Simulation summary

Compound  Space group  Theory  Remark  Magnetic moment per atom [Bohr magnetons per atom]
ScGa2O3(BO3)  P2_1/m  PBEsol  -  0.0
silver copper sulfide (AgCu2S2)  P-42_1m  r2SCAN  -  0.0
bismuth copper selenide (BiCuSe2)  R-3m  HSE06  -  0.0
Tl6In6Se11S  C2/m  r2SCAN+rVV10  -  0.0
Rh-Ir-Sn compound Rh2IrSn  I4/mmm  r2SCAN  -  0.0
La-Cu-Pb compound LaCuPb3  Pm-3m  r2SCAN  -  0.0
PdCdBi  F-43m  r2SCAN  -  0.0
Sc4Se4S  C2/m  r2SCAN  -  0.0
indium hafnium niobium nitride (InHfNbN4)  Ima2  r2SCAN  -  0.0
Ra-Sr-Ca compound RaSr2Ca  Fm-3m  r2SCAN  -  0.0
sodium yttrium palladium arsenide (NaYPd2As2)  P6_3/mmc  r2SCAN  -  0.0
barium silver antimonide (Ba2AgSb)  Fm-3m  r2SCAN+rVV10  -  0.0
lutetium hydroxide  P6_3/m  r2SCAN  -  0.0
Mo-Pt compound MoPt2  Immm  r2SCAN  -  0.0
Ag6AsI3  R-3c  r2SCAN+D4  -  0.0
CaSbO2I  I4mm  r2SCAN+rVV10  -  0.0
PdRhO2 delafossite  -  r2SCAN  -  0.0
CuZn4AsTe3  P6_3mc  HSE06+D3  -  0.0
lithium metasilicate  Cmc2_1  r2SCAN+rVV10  -  0.0
yttrium indium sulfide (YInS3)  R-3  r2SCAN+rVV10  -  0.0
rubidium hafnium phosphide (Rb2HfP2)  Ibam  r2SCAN  -  0.0
Tc2Al2Ge  P3m1  r2SCAN  -  0.3
sodium tantalate  R-3  r2SCAN  -  0.0
zirconium titanium antimonide (Zr2TiSb3)  R-3m  r2SCAN+rVV10  -  0.0
Heusler MgNi2In  -  r2SCAN  -  0.0
praseodymium rhodium iridium boride (PrRh2IrB2)  P6_222  r2SCAN+rVV10  4f moments left out  0.0
ZrBe5  P6/mmm  r2SCAN+rVV10  -  0.0
vanadium pentoxide  P4/n  r2SCAN  -  0.0
ordered HgI1.5Br0.5  Cm  r2SCAN+rVV10  -  0.0
mercury scandium gallium iodide (HgScGaI6)  P312  r2SCAN+rVV10  -  0.0
rubidium potassium platinum germanide (RbK2PtGe4)  Pmmn  r2SCAN+rVV10  -  0.0
K2MgCdP2  Ibam  r2SCAN+rVV10  -  0.0